| formula | case | functional | remark | result |
|---|---|---|---|---|
| gas-phase ion-pair dissociation e⁻ + TaOBr₂ → TaBr₂⁺ + O⁻ + e⁻ | - | CCSD(T)//ωB97X-D3(BJ) | not checked against measurements | thermochemical threshold Eth(0 K) 14.42 eV |
| reactant complex of the gas-phase reaction Mo(cyclo[CH2CHCHCHCHCHCH])(CO)2 + B(OH)(OSiH3)2 → MoH(cyclo[CH2CHCHCHCHCHCH])(OB(OSiH3)2)(CO)2 | singlet; second reactant: a molecular model of boron's hydroxyl; surface modeled: silica | ωB97M-V//ωB97X-D3(BJ) | not checked against measurements | enthalpy relative to the separated reactants at 298 K -113.4 kJ/mol |
| beta-Si₃N₄ | silicon-site gold, charge 0, spin 1/2, about C1 symmetry, nucleus: N with 2 Si at 1.69 Å and 1 Au at 2.14 Å, with the most spin | hybrid DFT (HSE06) | the ground state is unsure | a_iso(¹⁴N) 44.3 MHz; ¹⁴N anisotropic hyperfine constant b (A∥ = a + 2b) 18.5 MHz; ¹⁴N NQCC 3.78 MHz; η 0.86; atomic spin population (Voronoi partitioning) 0.364 electrons; PAW-sphere s spin population of the atom 0.020 electrons |
| bare Mo(110) | reaction [C2H5O]* + Mo(cht)(CO)3 → [C2H5O]Mo(cht)(CO)2* + CO (Mo(cht)(CO)3 = tricarbonyl(cycloheptatriene)molybdenum) at a full inhibitor layer of ethanol (bound by EtOH → C2H5O* + ½ H2; 5.9 per nm²), 1.54 nm² cell | optB88-vdW//r2SCAN+rVV10 | not checked against measurements; from a constrained structure, not a true saddle; the constraint may raise the top | apparent activation energy relative to the separated reactants 2.04 eV; surface reaction barrier starting from the adsorbed state 2.79 eV |
| F-covered α-cristobalite SiO₂(101) (4.9 F atoms/nm²) | recoil ejection of F from the surface, single recoil event of 8.315 eV, outermost F knocked outward at 0° to the surface normal, 1 F-Si bond to the substrate, 1.63 nm² supercell at 0 K | r2SCAN molecular dynamics | - | maximum restoring force on the F atom 5.19 eV/Å; upward shift of the fluorine atom where the force is largest 0.45 angstrom; trajectory angle to the surface normal upon detachment of the fluorine 23 degrees; in-plane kinetic energy of F on leaving the surface 0.12 eV; kinetic energy of the substrate when F clears the surface 0.16 eV; maximum atomic displacement in the slab as the F atom clears the surface 0.63 angstrom |
| neutral Cl atom interacting with a neutral Kr atom in vacuum | ΔE = E_pair − ΣE_atom, lowest electronic state identified | scalar-relativistic PBE0 | not checked against measurements | interaction energy at a separation of 0.2 Å 11268.5 eV; interaction energy at a separation of 0.25 Å 6903.5 eV; interaction energy at a separation of 0.3 Å 4492.5 eV; interaction energy at a separation of 0.35 Å 3093.0 eV; interaction energy at a separation of 0.4 Å 2231.8 eV; interaction energy at a separation of 0.45 Å 1642.2 eV |
| bare TiN(100) | reaction HfCl4 → HfCl3* + Cl* at a full inhibitor layer of aniline (bound by aniline → C6H6N* + ½ H2; 4.5 per nm²), 1.78 nm² cell, gas at 10 Pa | transition-state theory on optB88-vdW//r2SCAN+rVV10 | not checked against measurements; from a constrained structure, not a true saddle; the inhibitors move aside, over an unknown barrier; with estimated vibrations | Arrhenius activation energy of the reaction from the adsorbed state at 250 °C 1.51 eV; log10 k_fwd (k_fwd in s⁻¹, adsorbed reactant) at 250 °C -3.0; log10 of the reactive sticking probability at 250 °C -16.4 |
| borophosphosilicate glass with three B and two P to 14 Si (modelled as Si28B6P4O75) | reaction P=O + H2O → P(OH)-OH of one molecule with one P=O bond, at one 1.45 Å bond picked as typical, with the attacked P bonded to O at 1.45, O at 1.56, O at 1.57 and O at 1.61 Å, and the double bond's O to 1 P | r2SCAN+rVV10 | this method missed its lab check on reaction energies; the glass is a bond-switching model | E(product) − E(empty glass) − E(free molecule) -0.15 eV |
| the gas-phase dissociation InMeCl → InMe + Cl | - | PBE0-D3(BJ)//ωB97X-D3(BJ) | not checked against measurements | bond dissociation energy (BDE) at 0 K 2.84 eV |
| HCl/anatase-TiO₂(101) (coverage 5.2 nm⁻², clean starting surface) | lateral cell area of 1.16 nm² | r2SCAN+rVV10 | - | broken back-bond count per simulation cell 0.0 |
| SrHfO₃ crystallized in a perovskite lattice | (110)-oriented film under -2% biaxial strain, Pnma phase, pseudocubic axes with a ≤ b | r2SCAN+rVV10 | this method missed its lab check; r2SCAN+rVV10 missed a lab check of how strain shifts anatase's soft mode | frequency of the a-polarised soft phonon 181 cm⁻¹; wavenumber of the soft transverse optical phonon polarised along b 181 cm⁻¹; polar soft-mode frequency ωSM along c 146 cm⁻¹; soft-mode dielectric strength normalised to the sum over all polar phonons (E ∥ a) 0.14; soft-mode share of the b-axis lattice permittivity 0.14; c-axis soft-mode contribution normalized to the c-axis ionic dielectric constant 0.17 |
| the reaction Al(C2H5)3Cl* + Ti(CH3)Cl2* → Al(C2H5)2Cl* + Ti(C2H5)(CH3)Cl2* on Al-terminated Al3Ti(110) | - | optB88-vdW//rev-vdW-DF2 | the same calculation in rev-vdW-DF2 missed its lab check; the saddle is only one stage's, and another may be higher; the barrier may be too low, as DFT didn't follow the whole path; DFT didn't follow the whole path | transition-state energy relative to the separately adsorbed reactants 0.46 eV |